Simulation summary

When Lu1 S3 Sc1 (space group R$\bar{3}$c) is calculated with PBE (remark: doubtful), the m$_e$* is 0.86 m_0. When SrCaTe2 (space group P4/mmm) is calculated with r2SCAN, the bulk modulus K is 37 GPa. We ran PBEsol+D3(BJ) on ordered Mg$_{0.5}$Cd$_{0.5}$S$_{0.75}$Se$_{0.25}$ (space group Cmmm) (under biaxial strain of -1% in the (010) plane) and found that its softest optical mode frequency at q = 0 (negative if unstable) is 43.77 1/cm. When ordered CuAl$_{0.5}$Ga$_{0.5}$O$_2$ (space group Imm2) (under biaxial strain of +1% in the (001) plane, other dimensions fixed) is calculated with LDA (remark: doubtful), the hole effective mass m$_h$* harmonically averaged over directions is 6.516 m_0. When Ca1 Ge1 Li2 O4 (space group I$\bar{4}$2m) (under biaxial strain of -0.5% in the (001) plane) is calculated with r²SCAN+rVV10, the theoretical lowest direct bandgap is 5.061 eV. We ran PBEsol on ordered Sn$_{0.5}$Si$_{0.5}$O$_2$ (space group I4$_1$/a) and found that its m$_e$* is 0.27 m_0. When F7 Fe2 Tl2 (space group Imma) is calculated with PBE+U, the unit-cell parameter a is 7.942 angstrom, the lattice constant b is 10.79 angstrom and the c-axis lattice parameter is 8.444 angstrom. We ran GW (G0W0@PBE) on ordered Sc$_{0.25}$In$_{0.75}$N (space group P3m1) and found that its theoretical band gap E$_g$ is 1.03 eV.